First-principles data

Sc2HfZn [P4/mmm]; r2SCAN; lowest optical phonon at the zone centre (negative if imaginary) 108.9 cm⁻¹